Computed values

Formula, Symmetry, System, Method, Remark, Result
amorphous Ga-Zn oxide (Ga:Zn = 1:1), -, "H atom (neighbours Zn at 1.78 Å (which has 3 O), Zn at 1.80 Å (3 O); nearest O at 2.45 and 2.48 Å; H at 1.52 Å) at an O vacancy holding two H (charge +1; as two H on metals; the missing O was bonded to 2 Ga and 1 Zn; nearest metals Ga at 2.0 Å, Zn at 2.0 Å, Ga at 2.4 Å, Zn at 3.1 Å and Ga at 3.2 Å)", r²SCAN, a learned potential made the glass; the structure isn't a minimum in HSE06; this form is never the stable one in HSE06, isotropic part of the ¹H hyperfine tensor 466 MHz; weakest principal hyperfine coupling to the hydrogen-1 nucleus 458 MHz; intermediate-magnitude principal value of the ¹H hyperfine tensor 461 MHz; ¹H hyperfine interaction along the principal axis of strongest coupling 478 MHz
"hydrogen interstitial (H_i) in low-density amorphous InGaZnO₄, density 5.53 g/cc", -, "E_F at the CBM, referenced to ½H₂", HSE, "a learned potential made the glass; not checked against measurements; some of its traps are shallow in r2SCAN, and may ionise in a larger cell", site-to-site variation (standard deviation) of ΔH_f for the defect with charge -1 0.37 eV
Ru monomer on a pseudomorphic Pd monolayer supported on Ru(0001), -, -, r²SCAN+rVV10, this method missed its lab check on metal adatoms; the added element's arrangement is assumed, energy of adsorption from the free atom (negative for stable adsorption) -3.563 eV
gas-phase electron-impact dissociative ionization GaCl₂(PH₃) + e⁻ → Cl⁺ + GaCl(PH₃) + 2e⁻, -, -, B2GP-PLYP-D3(BJ)//ωB97X-D3(BJ), not checked against measurements, thermodynamic threshold (T = 0 K) 15.22 eV
rutile TiO₂ with 2 Ti replaced by Al and 1 oxygen vacancy in a supercell of 8 formula units, -, "lowest-energy configuration found, (001) film under -2% biaxial strain, space group Cm, ideal rutile axes with a ≤ b, single domain at 0 K and constant strain", r²SCAN+rVV10 with PBEsol's Born charges and ε∞, this method missed its lab check; undoped rutile TiO2 comes out much too soft, lowest principal value of the static dielectric constant κ 27.3; middle eigenvalue of ε_static 36.9; largest principal static dielectric constant 63.3
amorphous In-Ga-Zn oxide (In:Ga:Zn = 4:2:3), -, "O atom (bonded to 2 In and 2 Zn at 1.99 to 2.30 Å), defect-free, quenched sample 4", LAK on r²SCAN geometries, such values missed their lab check; a learned potential made the glass, ¹⁷O QCC (C_Q) 2.99 MHz
"Co₂(CO)₈ on the bare CoSi₂(111) surface, terminated by a complete Si-Co-Si trilayer", -, "intact molecule, surface coverage 0.91 nm^-2", r²SCAN+rVV10, "at best metastable, as a reacted form is lower in r2SCAN+rVV10", net QTAIM charge of the adsorbate -0.94 e; Δφ upon adsorption -0.50 eV
gaseous SiCl(OSiH3), -, name: chloro(siloxo)silicon, ωB97M-V//ωB97X-D3(BJ), -, weight of Si-centered 3p orbitals in the relaxed anion's excess-electron orbital 86 %; weight of O-centered 2p orbitals in the relaxed anion's excess-electron orbital 6 %; weight of Cl-centered 3p orbitals in the relaxed anion's excess-electron orbital 5 %; rms radius of the anion orbital holding the extra electron after geometry relaxation 2.0 Å
amorphous Si3N4 with 4.3 NH2 and 4.3 NH per nm², -, "reaction N-H* + SiH3(NiPr2) → N-SiH3* + HNiPr2 (SiH3(NiPr2) = (diisopropylamino)silane), 1.16 nm² cell", r²SCAN+rVV10, not checked against measurements; its edge-sharing tetrahedra may be unusually reactive; one patch of a glass that a learned potential made; the slab has a lower form, "energy of the adsorbed products relative to the separated reactants -0.91 eV; overall reaction energy, separated reactants to separated products -0.50 eV; ΔE_des (gaseous product) 0.41 eV"
diamond cubic silicon, Fd-3m, "Oᵢ-Zn_Si complex, charge -1, spin 1/2, about Cs symmetry, nucleus: Si with 4 Si at 2.36 to 2.37 Å, 3.87 Å from the atom with the most spin, mean of 2 alike", HSE, -, net spin within the atom's Voronoi cell 0.026 electrons; PAW-sphere s spin population of the atom 0.003 electrons; PAW-sphere p spin population of the atom 0.010 electrons; d-orbital spin population in the atom's PAW sphere 0.001 electrons
gaseous Zr(NEtMe)3, -, name: tris(ethylmethylamido)zirconium, ωB97M-V//ωB97X-D3(BJ), not checked against measurements, VIE 5.16 eV; adiabatic ionization potential with rearrangement of the cation 4.74 eV
rhombohedral Zr₂Al₄C₅, R-3m, -, r²SCAN, -, a-axis length of the hexagonal cell 3.342 Å; lattice parameter c (hexagonal setting) 41.017 Å
gaseous SMe, -, name: methanethiyl radical, r²SCAN-D4//ωB97X-D3(BJ), not checked against measurements, VIE 9.15 eV; vertical electron affinity EA_v 1.65 eV; E(neutral) − E(anion) at the anion's equilibrium geometry 1.73 eV
bare Rh(111) surface, -, "Si atom (in Cl2Si; bonded to 2 Cl, and to 3 Rh of the surface) of reacted SiH2Cl2 (split into Cl2Si (on Rh) and 2 × H (on Rh)), areal coverage of 1.01 per square nanometer", r²SCAN ΔSCF on r²SCAN+rVV10 geometries, not checked against measurements; other products may be lower, "Si 2p3/2 CLS (reference: Si bonded to 2 H and 2 Cl in SiH₂Cl₂ gas, adsorbate-free surface WF added) -3.29 eV; initial-state contribution to the Si 2p3/2 core-level shift relative to Si bonded to 2 H and 2 Cl in gas-phase SiH₂Cl₂, after adding the work function of the adsorbate-free surface 0.20 eV; final-state (screening) part of the Si 2p3/2 shift (relative to Si bonded to 2 H and 2 Cl in gaseous SiH2Cl2, after adding the adsorbate-free surface's work function) -3.49 eV"
gas-phase dissociation HfCpBr2 → HfBr2 + Cp, -, -, PBE0-D3(BJ)//ωB97X-D3(BJ), not checked against measurements, bond dissociation energy at 0 K 4.73 eV
cubic gallium arsenide, -, "Hᵢ-Si_Ga complex, charge 0, C3v symmetry, local vibrational mode: the 2nd highest of 3, a bend or wag of H across its bond to Si, 2-fold degenerate", r²SCAN, -, "ω_harm 893 cm^-1; harmonic vibrational frequency (64-site supercell, single k-point) 907 cm^-1; harmonic LVM frequency ω after D-for-H substitution at the defect 636 cm^-1"
molybdenum replacing one host atom in the outermost plane of the tantalum (110) surface, -, -, rev-vdW-DF2, this method missed its lab check on pure metals, Mo_Ta defect formation energy with chemical potentials from solid Mo and solid Ta -0.17 eV; ΔE_seg (this site minus the equivalent site at 4.6 Å depth) 0.22 eV
amorphous SiO₂ film surface with an areal OH density of 4.1/nm², -, "reaction O-H* + Ru(tmm)(CO)3 → O-Ru(CO)3(tmm·H)* (Ru(tmm)(CO)3 = tricarbonyl(trimethylenemethane)ruthenium) at a full inhibitor layer of trimethoxy(phenyl)silane (bound by SiPh(OMe)3 + H* → SiC8H11O2* + CH4O; 2.1 per nm²), less one molecule per cell,, 10 Pa gas pressure, 1.45 nm² cell", transition-state theory on rev-vdW-DF2//r²SCAN+rVV10, "not checked against measurements; from a constrained structure, not a true saddle; one patch of a glass that a learned potential made; the reference layer relaxed to a lower form; the slab has a lower form; with estimated vibrations", "k_B T² d ln k/dT for the reaction from the adsorbed state at 250 °C 1.51 eV; log10 of the first-order rate constant for reaction of the adsorbed species, in s⁻¹, at 250 °C -2.6; log10 of the reverse rate constant in s⁻¹ at 250 °C 0.7; log10 of the gross forward rate per site in s⁻¹ at 250 °C, not corrected for the reverse reaction -10.5"
isolated slab with 6 metal-atom layers built from bulk ferroelectric Pca21 HfO₂ in the (001) orientation, -, "polar direction c, N-for-O substitution on the positive side and F-for-O on the negative side, each at 1 per 26 Å²", HSE06 on r²SCAN+rVV10 geometries, not checked against measurements, "surface energy per unit area (mean of both faces, relative to the crystal and free HF and NH3 and H2O at 0 K) 2.2 J/m^2; energy relative to the bulk monoclinic (P21/c) phase and free HF and NH3 and H2O at 0 K 674.3 meV per cation; parent bulk phase energy with the monoclinic (P21/c) bulk set to zero 72.4 meV per cation; vacuum level of the positively polarized surface relative to the negatively polarized surface -0.29 eV"
gas-phase reaction MoOCl4 + SiH3OH → MoO(OSiH3)Cl3 + HCl, -, "second reactant: a molecular model of a lone silanol, in its smallest model; surface modeled: silica", CCSD(T)//ωB97X-D3(BJ), "not checked against measurements; its basis overbinds saddles with such heavy atoms, so the barrier is probably too low", singlet TS enthalpy relative to isolated reactants (T = 298 K) 11.8 kJ mol⁻¹
cubic gold, Fm-3m, "freestanding (100) thin film (t = 0.41 nm), thickness 2 ML, temperature 300 K, current direction [001]", PBEsol + non-self-consistent spin-orbit coupling on rescaled r²SCAN geometries, not checked against measurements, width-normalized ballistic conductance at ΔE_F = -0.2 eV 5.29 G₀/nm; width-normalized ballistic conductance at ΔE_F = -0.1 eV 5.41 G₀/nm; width-normalized ballistic conductance at ΔE_F = +0.1 eV 5.63 G₀/nm; width-normalized ballistic conductance at ΔE_F = +0.2 eV 5.74 G₀/nm
amorphous InGaZnO_x (In/Ga/Zn molar ratio 5/1/6), -, "Zn atom (bonded to 4 O at 1.90 to 2.01 Å) (the higher in coupling of 2 such), quenched, defect-free, sample ID 4", r²SCAN with semicore states, such values missed their lab check; a learned potential made the glass, electric quadrupole interaction constant C_Q(⁶⁷Zn) 15.0 MHz
amorphous InGaO_x (In/Ga = 3/1), -, "In atom (with a share of the trapped electrons; neighbours O at 2.11, 2.12 and 2.13 Å; nearest metal Ga at 2.59 Å; 3.33 Å from the defect) at interstitial H (charge -1; as a hydroxyl; nearest metals Ga at 2.5 Å, In at 2.6 Å, In at 2.9 Å, Ga at 3.0 Å and In at 3.1 Å)", LAK on r²SCAN geometries, "such values missed their lab check, which had only other elements; a learned potential made the glass; metals trap two of the electrons, and in HSE06 such forms are almost never as stable as charge +1", ¹¹⁵In quadrupolar coupling constant C_Q -406 MHz; EFG tensor asymmetry 0.13
amorphous Al2O3 with 7.2 OH per nm², -, "reaction OH* + benzotriazole → C6H4N3* + H2O, 1.11 nm² cell, gas at 10 Pa", transition-state theory on ωB97M-V//r²SCAN+rVV10, r2SCAN+rVV10 missed its lab check on sticking probabilities; a higher saddle may lie on the way; includes a surface proton's move; one patch of a glass that a learned potential made; other bonds change too; the slab has a lower form, "k_B T² d ln k/dT for the reaction from the adsorbed state at 250 °C 0.51 eV; log10 of the first-order rate constant for reaction of the adsorbed species, in s⁻¹, at 250 °C 7.4"
interstitial H near the interface of amorphous SiO₂ on amorphous InGaZnO₄ (model 2), -, "3.5 Å deep in the amorphous InGaZnO₄ measured from interface #2, number of bonds: 1 to O for charge +1 e, 1 to Ga and 1 to In for charge -1 e", HSE, one site in one model; one charge is only metastable; a charge may be bound only by the small cell; its depth differs with its charge; this method missed its lab check, "(+1/0) charge transition level above the VBM of amorphous InGaZnO₄ 6.64 eV; trap depth below the conduction band of amorphous InGaZnO₄, +1/0 transition -4.01 eV; (+1/0) charge transition level above the VBM of amorphous SiO₂ 7.38 eV; trap depth below the conduction band of amorphous SiO₂, +1/0 transition 0.09 eV"
"near-interface Si dangling bond (back bonds: 2 Si, 1 O) in a HfO₂/SiO₂/Si(001) stack", -, "0.5 Å into the Si from interface 4, the lower (001) face of Si against SiO2, total charge 0, reaction: among the atoms of Si-H + HF, a step that breaks Si-H, O-H and Hf-F and forms Si-F, Hf-H and H-H", HISS, one path at one site in one model; not checked against measurements, final-state energy E_FS measured from the neutral passivated site and gas-phase HF at infinite separation -1.38 eV; energy of the separated products relative to the separated reactants -1.22 eV
vapor-phase BH₃ addition to RuOF₄ producing RuH(BH₂O)F₄, -, -, PBE0-D3(BJ)//ωB97X-D3(BJ) (ωB97X-V for some structures), "not checked against measurements; spin-contaminated; a species has a lower, rearranged form", Δ_rH(298 K) -168.6 kJ mol⁻¹
"Ag(111) slab, initially bare, with Cl surface coverage of 10.4 atoms per square nanometre", -, "reaction 1/2 Cl2(g) → Cl(surface), 0.86 nm^2 surface supercell", r²SCAN+rVV10, "this method missed its lab check; a rebuilt layer, which a real surface needn't reach", "coverage-averaged reaction energy, 0 → this coverage -1.60 eV; coverage-averaged reaction energy, 7.0 nm⁻² → this coverage -1.13 eV"
"h-BN-like GaN with 41.7% Gd substitution on the cation sublattice, layers constrained to be planar", -, "σ = 0, single SQS configuration, Ga₂₈Gd₂₀N₄₈", LDA, the same calculation in HSE06 missed its lab check; 4f levels left out, calculated electronic band gap (counting any defect levels) 1.2 eV
Si₀.₅Ge₀.₅(100)-(2×1) with the dangling bond of each dimer atom saturated by one H, -, "reaction Si-H* + AsH3 → Si-AsH2* + H2, 10 Pa gas pressure, 1.22 nm² cell", transition-state theory on rev-vdW-DF2//r²SCAN+rVV10, this method missed its lab check on sticking probabilities; one random arrangement of the alloy; with estimated vibrations, "log₁₀ of the net reaction rate per surface site (s⁻¹) at 150 °C, side reactions ignored -18.3; log₁₀ of the net reaction rate per surface site (s⁻¹) at 250 °C, side reactions ignored -14.5; log₁₀ of the net reaction rate per surface site (s⁻¹) at 350 °C, side reactions ignored -11.9; log₁₀ of the net reaction rate per surface site (s⁻¹) at 450 °C, side reactions ignored -9.9"
pre-reactive complex in the gas-phase insertion reaction of SiH(CH₃)₃ with SiH₂ to give CH₃Si(CH₃)₂SiH₃, -, spin multiplicity 1, ωB97M-V//ωB97X-D3(BJ), not checked against measurements, relative enthalpy ΔH at 298 K (isolated reactants taken as zero) -65.1 kJ mol⁻¹
"clean TiN(100) vs. amorphous Si₃N₄ (4.3 NH₂/nm², 4.3 NH/nm²)", -, "initial uptake of bis(ethylcyclopentadienyl)ruthenium after the inhibitor CF3COOH (100 Pa; a layer with a one-molecule gap in each cell wherever it stays), precursor pressure of 10 Pa", transition-state theory on optB88-vdW//r²SCAN+rVV10 (no better than guessing on published processes), "r2SCAN+rVV10 missed its lab check on sticking probabilities; first steps on ideal surfaces, not a film's selectivity; one patch of a glass that a learned potential made; the slab has a lower form; this approach missed its lab check on selectivity; uptake on Si3N4 may be too high; uptake on TiN(100) may be too low", log10 of the uptake rate on TiN(100) over that on Si₃N₄ at 150 °C -29.9; log10 of the uptake rate on TiN(100) over that on Si₃N₄ at 250 °C -24.1; log10 of the uptake rate on TiN(100) over that on Si₃N₄ at 350 °C -20.1